Calculated properties

Within HSE06, monoclinic Mg2RhAlIn2 [C2/m, monoclinic] (remark: doubtful: the cell and its end members may not have kept one structure) is found to have an energy of mixing from Mg2RhAl3 and Mg2RhIn3 in the R-3m structure of 23.03 meV/atom.